DFT results

According to DFT-HSE06, Li4Se3S (P3m1) (+1.8% shear strain between [0001] and [11-20]) (remark: without LO-TO splitting) has a highest-frequency Γ mode without LO–TO splitting of 376 1/cm.
At the DFT-PBEsol level, Mg3Pt2PdGa3 (P-62m) (remark: without LO-TO splitting) shows a highest-frequency Γ mode without LO–TO splitting of 249 1/cm.